r2SCAN+rVV10 predicts that the reaction GeH3SiH3(g) → GeH3* + SiH3* (dissociative adsorption) at two neighbouring rebonded atoms at a step's foot (bare Si and bare Si) on otherwise H-covered Si(001)-2×1 with rebonded SB steps (4.73 nm² cell) has a zero-point correction to the activation barrier (from the adsorbed state) of -0.03 eV, a zero-point correction to the transition-state energy (relative to the separated reactants) of -0.03 eV and a zero-point correction to the adsorption energy before reaction of 0.00 eV.
r2SCAN on HSE06 geometries predicts that Ti in an interstitial position (Ti_i) in beta-silicon nitride [P63/m] (charge 0, spin 1, about Ci symmetry, nucleus: Si with 4 N at 1.72 to 1.75 Å, 2.8 Å from the atom with the most spin, mean of 2 alike) (remark: this charge is never the stable one) has a net spin on the atom (in its Voronoi cell) of 0.028 electrons.
binary-encounter-Bethe (BEB) theory on Hartree-Fock orbitals with an ωB97M-V threshold predicts that gaseous AsH(NMe2) (name: (dimethylamido)hydridoarsenic) (remark: not checked against measurements) has a peak total electron-impact ionization cross section of 12.1 Å² and an electron energy at the peak of the ionization cross section of 68 eV.
r²SCAN predicts that an O atom (bonded to 2 Ga and 1 Zn; 3.84 Å from the defect) at interstitial H (charge +1; as a hydroxyl; nearest metals Zn at 2.6 Å, Zn at 2.6 Å and In at 3.1 Å) in amorphous InGaZnO4 of low density (4.75 g/cm³) (remark: such values missed their lab check; a learned potential made the glass) has a quadrupole coupling C_Q of ¹⁷O of 4.77 MHz and a field-gradient asymmetry η of 0.35.
HSE06 predicts that N substituting for O neighboring N substituting for O (N_O–N_O) in cubic indium sesquioxide (charge +3, spin 1/2, about C1 symmetry, nucleus: N with 1 N at 1.18 Å and 2 In at 2.40 to 2.45 Å, part of the defect and with the most spin) has a net p spin on the atom (in its PAW sphere) of 0.272 electrons.
LAK on r2SCAN geometries predicts that an O atom (bonded to 3 In at 2.08 to 2.17 Å) in amorphous In-Ga-Zn-O (In:Ga:Zn = 10:1:1) (undefected host, quenched structure no. 3) (remark: such values missed their lab check; a learned potential made the glass) has a quadrupole coupling C_Q of ¹⁷O of 2.91 MHz.
ωB97X-D3(BJ) gives gaseous SiO2⁺ (doublet, cation of: silicon dioxide) a Hirshfeld charge on the Si atom of 1.17 e, a least positive Hirshfeld charge on one O atom of -0.21 e, a most positive Hirshfeld charge on one O atom of 0.04 e, a Hirshfeld spin population on the Si atom of 0.02, a lowest Hirshfeld spin population on one O atom of 0.11 and a highest Hirshfeld spin population on one O atom of 0.87.
PBEsol ΔSCF on r2SCAN geometries predicts that a Pt atom (bonded to 9 Pt at 2.75 to 2.85 Å and 1 Zr at 2.77 Å; in the electrode's outer plane) in a stack of amorphous ZrO2 MIM capacitor with Pt(111) electrodes (remark: atoms' shifts narrowly missed their lab check; one small model of the interface) has a core-level Pt 4f binding-energy shift (relative to the mean line inside the electrode) of -0.15 eV, an initial-state part of the Pt 4f shift (relative to the mean line inside the electrode) of -0.46 eV and a final-state (screening) part of the Pt 4f shift (relative to the mean line inside the electrode) of 0.31 eV.
r2SCAN+rVV10 predicts that one H2O molecule in a-SiN:H with 20 at.% H (Si44N62H26 model) (at rest in the lowest-energy site of one cell, centered 2.13 Å from the nearest atom of the pristine glass, shortest contact H–N 1.90 Å) (remark: the glass is a bond-switching model; for the intact gas, which may also react with the glass) has a harmonic wavenumber of the guest with the glass held still (highest mode) of 3760 cm-1, a harmonic wavenumber of the guest with the glass held still (2nd highest mode) of 3360 cm-1, a harmonic wavenumber of the guest with the glass held still (3rd highest mode) of 1640 cm-1, a harmonic wavenumber of the guest with the glass held still (4th highest mode) of 680 cm-1, a harmonic wavenumber of the guest with the glass held still (5th highest mode) of 500 cm-1 and a harmonic wavenumber of the guest with the glass held still (6th highest mode) of 350 cm-1.
r2SCAN+rVV10 predicts that a free-standing (110) film of 8 cation layers cut from monoclinic (P21/c) ZrO2 (with 1 × (O added as a peroxide) on each face per 39 Å² cell) (remark: not checked against measurements; the k-mesh can miss a band edge) has an ionisation energy (mean of both faces) of 6.25 eV, an electron affinity (mean of both faces) of 2.44 eV and a calculated band gap (counting any surface states) of 3.8 eV.
r2SCAN+rVV10 gives orthorhombic antipolar Hf0.5Zr0.5O2 (space group No. 61, Pbca) containing yttrium on 6.25% and tantalum on 6.25% of its cation sites (0 GPa, Hf14Zr14Y2Ta2O64 quasirandom supercell, single configuration) an effective coordination number of Ta of 6.8, a mean bond length of Ta of 2.052 Å, an effective coordination number of O of 3.4 and a mean bond length of O of 2.137 Å.
HSE06 gives wurtzite AlN doped with 33.3% Yb on the cation sites (0 GPa, Al32Yb16N48 quasirandom supercell, single configuration) a static permittivity perpendicular to c (at fixed strain) of 9.32 and a static permittivity along c (at fixed strain) of 12.50.
one-shot HSE06 on r2SCAN+rVV10 orbitals and geometries gives a slab model of the orthorhombic Pca21 Hf0.5Zr0.5O2 (110) surface (free-standing, 8 cation layers) (c as the polar axis, Hf and Zr alternating plane by plane, each face of the 37 Å² slab cell carrying 1 × (NH instead of O)) (remark: this method missed its lab check; sensitive to the arrangement of H; the k-mesh can miss a band edge) an ionisation energy (from the bulk band edge, mean of both faces) of 6.79 eV.
rev-vdW-DF2 predicts that OH/Al3Ta(110) adlayer system with Al termination (1.4 nm² surface supercell) (remark: not checked against measurements; the surface itself rearranges; may be far too high, as forms that rebuild the surface were set aside) has a mean formation energy per adsorbate (12.9 per nm², against H2O(g) and H2(g)) of -1.46 eV.
ωB97M-V//ωB97X-D3(BJ) predicts that the reactant-side complex along the gas-phase abstraction path from MoBr4 + SiH3 to MoBr3 + SiH3Br (spin quartet) (remark: not checked against measurements) has an enthalpy at 298 K relative to the separated reactants of -71.2 kJ/mol.
transition-state theory on ωB97M-V//PBE0-D3(BJ) with Lindemann falloff predicts that the gas-phase reaction CH3CH(CH3)NH2 → CH3CHCH2 + NH3 (remark: this method missed its lab check on main-group rates) has a log10 of the rate constant in s⁻¹ (300 °C, in 100 Pa of N2) of -12.5.